Simulation summary

Q: What does HSE06 + Boltzmann transport with a constant mean free path give for LaAlSi2 [P-3m1] (r2SCAN structure) (remark: the same calculation in r2SCAN missed its lab check; so anisotropic that a polycrystal's value can lie far from the mean)?
A: The ordinary weak-field Hall coefficient at 295 K (negative if electron-like) (field along a) is -11.2 ×10⁻¹⁰ m³/C, the ordinary weak-field Hall coefficient at 295 K (negative if electron-like) (field along c) is -13.3 ×10⁻¹⁰ m³/C and the ordinary weak-field Hall coefficient at 295 K (negative if electron-like) (averaged over directions) is -11.9 ×10⁻¹⁰ m³/C.

Task: estimate the DD-PBE0 on HSE06 geometries result for a Mn–B defect pair (Mn<sub>i</sub>–B<sub>Si</sub>) in Si-I (charge 0, spin 2, about Cs symmetry, nucleus: Si with 4 Si at 2.35 to 2.47 Å and 1 Mn at 2.41 Å, 2.41 Å from the atom with the most spin) (remark: the isotropic part lacks core polarization).
Answer: isotropic ²⁹Si hyperfine coupling a 9.37 MHz and axial ²⁹Si hyperfine coupling b (A∥ = a + 2b) 1.56 MHz

Q: What does r2SCAN-D4/SMD//B3LYP-D4 give for the aqueous cleavage of the Si-O bond of SiF2-O in the ring SiF2O(SiH2O) (a cluster model of strained SiO2) by water (in neat water with 3 additional explicit waters, associative route) (remark: this method missed its lab check; the change with temperature is unreliable; rough, as its top isn't a saddle)?
A: The log10 of the Eyring rate per bond in s⁻¹ (80 °C, in pure water) is 8.4 and the log10 of the Eyring rate per bond in s⁻¹ (160 °C, in pure water) is 8.1.

Task: estimate the rev-vdW-DF2 result for cubic F2 Ti1 [Fm-3m] (remark: open d shells are described poorly without a U; only collinear orders in a small cell were searched).
Answer: net magnetic moment per formula unit 2 μB and largest atomic moment 1.82 μB

Task: estimate the r2SCAN with spin–orbit coupling + Boltzmann transport with a constant mean free path result for orthorhombic Al1 Lu2 Si2 [Immm] (r2SCAN-relaxed structure, a < b < c) (remark: the same calculation in r2SCAN missed its lab check; so anisotropic that a polycrystal's value can lie far from the mean).
Answer: ordinary weak-field Hall coefficient at 295 K (negative if electron-like) (field along a) 4.71 ×10⁻¹⁰ m³/C, ordinary weak-field Hall coefficient at 295 K (negative if electron-like) (field along b) 5.44 ×10⁻¹⁰ m³/C, ordinary weak-field Hall coefficient at 295 K (negative if electron-like) (field along c) 2.46 ×10⁻¹⁰ m³/C and ordinary weak-field Hall coefficient at 295 K (negative if electron-like) (averaged over directions) 4.20 ×10⁻¹⁰ m³/C

Q: What does LAK on r2SCAN geometries give for a Zn atom (bonded to 4 O; to 5 O without the defect; 2.44 Å from the defect) at an O vacancy (charge 0; the missing O was bonded to 3 In and 1 Zn; nearest metals In at 1.8 Å, Zn at 2.4 Å, In at 2.6 Å, In at 2.7 Å and In at 3.0 Å) in non-crystalline In-Zn oxide of metal composition In:Zn = 5:1 (remark: such values missed their lab check; a learned potential made the glass; it may ionize in a larger cell)?
A: The quadrupole coupling C_Q of ⁶⁷Zn is 36.3 MHz.

Q: What does rev-vdW-DF2 give for an adlayer of iPr-amd on Co(0001) (1.33 nm² cell, iPr-amd: N,N'-diisopropylacetamidinate)?
A: The work function (0.8 per nm²) is 3.99 eV, the mean Bader charge per adsorbate (0.8 per nm²) is -0.46 e, the work function (1.5 per nm²) is 3.46 eV, the mean Bader charge per adsorbate (1.5 per nm²) is -0.63 e, the work function (2.3 per nm²) is 3.02 eV and the mean Bader charge per adsorbate (2.3 per nm²) is -0.74 e.

Q: What does HSE06-D3(BJ)//r2SCAN+rVV10 give for the etch step (*N)2SiF2 + MeOH(g) → (*N)SiF2(OCH3) + *NH (MeOH breaking the Si-N back bond; once the site has reacted with 1 HF; the site also has a dative bond to *NH2) on β-Si<sub>3</sub>N<sub>4</sub>(0001) slab capped with 6.0 NH<sub>2</sub>/nm² and 6.0 NH/nm² (simulation cell of 1.50 nm²)?
A: The calculated gap of the thin slab with its surface states (before the step) is 4.39 eV, the highest occupied level of the slab (before the step, relative to vacuum) is -5.19 eV, the lowest unoccupied level of the slab (before the step, relative to vacuum) is -0.80 eV and the calculated gap of the thin slab with its surface states (at the transition state) is 3.90 eV.

Q: What does DFT-PBEsol give for silicon atoms randomly occupying rhodium lattice sites in orthorhombic Rh1 Si1 [Pnma] (12.0 defects per 100 lattice sites, i.e. 24% of the Rh sublattice) (remark: a cell changed shape, which a film might not allow)?
A: The shortest distance from Rh to the nearest Rh is 2.73 Å, the shortest distance from Rh to the nearest Si is 2.30 Å and the shortest distance from Si to the nearest Si is 2.32 Å.

Q: What does rev-vdW-DF2 give for NH3 adsorbed on Cu(111) (remark: this method missed its lab check)?
A: The adsorption energy (negative if bound) is -0.68 eV.

Task: estimate the harmonic transition-state theory on rev-vdW-DF2 result for the reaction CH<sub>3</sub>* + O* → CH<sub>2</sub>* + OH* on the Mo(110) surface (remark: this method missed its lab check on barriers).
Answer: log10 of the forward rate constant in s⁻¹ (200 °C, per site at unit coverages) -0.5, log10 of the forward rate constant in s⁻¹ (300 °C, per site at unit coverages) 1.8, log10 of the forward rate constant in s⁻¹ (400 °C, per site at unit coverages) 3.5 and log10 of the backward rate constant in s⁻¹ (300 °C, per site at unit coverages) 8.5

Q: What does PBE0-D3(BJ)//ωB97X-D3(BJ) give for the gas-phase ion-pair formation e⁻ + CFClI2 → CClI2⁺ + F⁻ + e⁻ (remark: not checked against measurements)?
A: The thermochemical threshold energy at 0 K is 8.59 eV.

Q: What does optB88-vdW//rev-vdW-DF2 give for N<sub>2</sub>H<sub>4</sub>* → NH<sub>2</sub>NH* + H* on Ir(111) at a MeCp precoverage of 1.2 nm⁻² (in-plane cell area 1.61 nm²) (remark: the same calculation in rev-vdW-DF2 missed its lab check on clean surfaces' barriers; any barrier to entering the layer is left out)?
A: The energy of the transition state relative to the gas-phase reactant is -0.63 eV.

Task: estimate the r2SCAN+rVV10 result for a 4-atom Pt cluster on bare TiN(100) (unreacted with the surface) (remark: this method missed its lab check; a larger cell may hold a lower, longer shape).
Answer: energy of the heaped or upright form less the flat-lying form -0.41 eV

Q: What does harmonic transition-state theory on RPBE//rev-vdW-DF2 give for the reaction Al(CH3CH(CH3)O)(C2H5)2* → Al(CH3CH(CH3)O)(C2H5)* + C2H5* on Al-terminated γ-TiAl(110)?
A: The log10 of the forward rate constant in s⁻¹ (200 °C) is 11.8, the log10 of the forward rate constant in s⁻¹ (300 °C) is 12.0, the log10 of the forward rate constant in s⁻¹ (400 °C) is 12.1, the log10 of the backward rate constant in s⁻¹ (300 °C, per site at unit coverages) is 8.6 and the log10 of the reaction probability per collision from the gas (300 °C) is -3.1.

Task: estimate the DFT-PBEsol result for ZrO<sub>2</sub>:Ca (Pca2₁, 3.12% cation-site substitution, 1.56% of O sites vacant for charge balance) (Zr<sub>31</sub>CaO<sub>63</sub> SQS (one configuration), (111) film, in-plane strain +1% biaxial, single domain, long axis labelled 1, polarization axis labelled 3 with its sense taken from the fluorite parent) (remark: not checked against measurements).
Answer: piezoelectric constant e33 -1.24 C/m², piezoelectric constant e31 -1.48 C/m², piezoelectric constant e32 -1.74 C/m², piezoelectric constant e15 -0.26 C/m² and piezoelectric constant e24 0.75 C/m²

Task: estimate the PBE0-D3(BJ) on r2SCAN+rVV10 geometries result for the reaction Si-H + HF → Si-F + H2 of one molecule with one Si-H bond in hydrogenated amorphous silicon carbonitride (SiCN:H) with 39% H (modelled as Si36N22C28H54) (at one 1.5 Å bond picked for a low transition state, with the attacked Si bonded to 1 H, 2 N and 1 C, and the leaving H to 1 Si) (remark: not checked against measurements; the glass is a bond-switching model).
Answer: energy of the molecule beside the bond before it reacts (relative to the free gas and the empty glass) -0.30 eV

Task: estimate the rev-vdW-DF2//r2SCAN+rVV10 result for bis(ethylcyclopentadienyl)ruthenium adsorbed on a full inhibitor layer of butylphosphonic acid (bound by BuPO3H2 + OH* → PC4H10O3* + H2O; 4.5 per nm²), less one molecule per cell, on monoclinic ZrO<sub>2</sub>(-111), hydroxylated (4.5 bridging OH per nm²) (A = 1.33 nm² per cell) (remark: not checked against measurements; the reference layer relaxed to a lower form).
Answer: molecular adsorption energy (negative if bound) -0.90 eV

Q: What does DFT (r2SCAN) give for Ti at the Σ7 (0001) twist grain boundary in hcp Ru (one solute atom per 1.33 nm²) (remark: not checked against measurements)?
A: The free-surface segregation energy from a substitutional site in bulk Ru (negative if bound) (solute at its most stable site on either fracture surface) is -0.51 eV.

Task: estimate the r2SCAN+rVV10 result for the reaction Ge-O-H* + HfCl4 → Ge-O-HfCl3* + HCl (next cycle's ligand exchange; following O-H* + GeCl4 → O-GeCl3* + HCl and then O-GeCl3* + H2O → O-GeCl2(OH)* + HCl and then O-GeCl2(OH)* + H2O → O-GeCl(OH)2* + HCl and then O-GeCl(OH)2* + H2O → O-Ge(OH)3* + HCl; the grafted Ge is bonded to one O of the surface) on α-cristobalite SiO<sub>2</sub>(101) with single silanols (one OH per surface Si) at 4.9 per nm² (A = 1.63 nm² per surface cell).
Answer: zero-point correction to the activation barrier (from the adsorbed state) -0.15 eV, zero-point correction to the transition-state energy (relative to the separated reactants) -0.12 eV, zero-point correction to the adsorption energy before reaction 0.02 eV and zero-point correction to the reaction energy (from the separated reactants to the separated products) -0.14 eV

Task: estimate the LDA on r2SCAN geometries result for slip by 1/6[11-2] on the (111) plane in cubic In1 Sb1 [F-43m] (glide-set slip) (remark: not checked against measurements).
Answer: unstable stacking fault energy (relaxed only along the normal) 942 mJ/m² and fault energy after the whole slip (relaxed only along the normal) 37.5 mJ/m²

Task: estimate the r2SCAN+rVV10 result for the reaction Ti-O + H2O → Ti-OH + H-O of one molecule with one Ti-O bond in TiSi<sub>2</sub>O<sub>6</sub> in non-crystalline form (at a 1.79 Å scissile bond chosen as representative, where the attacked titanium has 4 O ligands and the leaving oxygen binds 1 Si and 1 Ti at 165° to the bond) (remark: barely checked against measurements; a learned potential made the glass; other bonds change too; probably about 0.2 eV too low, to judge by coupled cluster on molecules; the search is unsure in glasses with a metal; the attacked bond doesn't fully break).
Answer: activation barrier (from the molecule's lowest state beside the bond) 1.29 eV

Q: What does r2SCAN-D4//PBE0-D3(BJ) give for the gas-phase reaction Cu(dmap)2 + HF → CuF(dmap) + Hdmap (dmap: 1-dimethylamino-2-propoxo) (remark: not checked against measurements)?
A: The reaction enthalpy at 298 K is 50.5 kJ/mol.

Task: estimate the DFT (r2SCAN) result for N doping on the O site in an amorphous HfO<sub>2</sub> capacitor stack with W(110) electrodes on both sides (1.1 Å from the outermost atomic plane of the electrode at interface 1, coordinated by 1 Hf and 3 W, 8.8×10¹³ cm⁻²) (remark: one site in one model; only its sign was checked against measurements).
Answer: shift of the electron barrier (positive if the effective work function rises) 0.08 eV

Q: What does DFT-PBEsol give for hexagonal Cu1 Sc1 Si1 [P-62m] (r2SCAN-relaxed structure)?
A: The ballistic conductance per area (across the (0001) plane) is 0.233 ×10¹⁵ S/m², the ballistic conductance per area (across the (10-10) plane) is 0.148 ×10¹⁵ S/m², the ballistic conductance per area (across the (11-20) plane) is 0.143 ×10¹⁵ S/m² and the ballistic conductance per area (across the (10-11) plane) is 0.213 ×10¹⁵ S/m².

Task: estimate the rev-vdW-DF2//r2SCAN+rVV10 result for a neutral Bi atom on Si's site in H-covered Si(001)-2×1 (2.36 nm² cell) (remark: r2SCAN+rVV10 missed its lab check).
Answer: segregation energy from the ninth atomic layer to the top atomic layer, with that site's H gone to the gas as ½ H2 (negative if favourable) -1.77 eV

Task: estimate the HSE06+rVV10 on r2SCAN+rVV10 geometries result for Hf single atom + V_S(top) in free-standing 1T-PtS<sub>2</sub> monolayer (remark: the same calculation in r2SCAN+rVV10 missed its lab check; a lower state that displaces an atom of the sheet isn't counted; a site away from the opening is lower).
Answer: binding energy (at its deepest site, against the free atom, positive if bound) 8.29 eV and energy relative to an adatom on the pristine sheet (at its deepest site) -2.38 eV

Q: What does HSE06 on r2SCAN geometries give for an O atom (bonded to 2 In and 1 Ga at 1.86 to 2.22 Å) in non-crystalline In-Ga oxide of metal composition In:Ga = 1:1 (no defects, quench #2) (remark: such values missed their lab check; a learned potential made the glass)?
A: The quadrupole coupling C_Q of ¹⁷O is 5.47 MHz.

Task: estimate the BEEF-vdW on rescaled rev-vdW-DF2 geometries result for interstitial C in the subsurface of Co/Si-terminated CoSi(100) (C coverage of 1.3 atoms/nm², most favorable site at most 2.15 Å beneath the surface) (remark: the same calculation in rev-vdW-DF2 missed its lab check on pure metals).
Answer: energy relative to C on the surface 0.75 eV

Q: What does r2SCAN+rVV10 give for non-polar orthorhombic Hf<sub>0.5</sub>Zr<sub>0.5</sub>O<sub>2</sub> (space group Pbcn) co-doped with 3.12 cat.% In and 3.12 cat.% Ta (σ = 0, single SQS configuration, Hf<sub>15</sub>Zr<sub>15</sub>InTaO<sub>64</sub>) (remark: not checked against measurements)?
A: The energy relative to the polar Pca21 phase is 75.2 meV per formula unit.

Task: estimate the DFT (r2SCAN) result for a Ga atom (bonded to 4 O; 3.56 Å from the defect) (the higher in shift of 2 such) at an O vacancy holding one H (charge -1; as H on metal; the missing O was bonded to 3 Ga; nearest metals Ga at 1.6 Å, Ga at 1.8 Å, Ga at 2.1 Å, Ga at 3.4 Å and Ga at 3.6 Å) in amorphous mixed oxide of indium, gallium and zinc in the atomic proportions 1:3:2 (remark: not checked against measurements; a learned potential made the glass; metals trap two of the electrons, and in HSE06 such forms are almost never as stable as charge +1; without the cell's charged background, about 0.2 eV higher per unit of positive charge; with the core hole its sign may differ).
Answer: initial-state Ga 1s binding-energy shift (relative to its element's mean in the defect-free film) -0.44 eV and initial-state Ga 1s binding-energy shift (relative to the same atom without the defect) -0.07 eV

Q: What does CCSD(T)//ωB97X-D3(BJ) give for the gas-phase dissociative electron attachment e⁻ + RuHCl2 → RuHCl + Cl⁻ (remark: not checked against measurements; a ground state's spin is unsure)?
A: The thermochemical threshold energy at 0 K is 0.29 eV.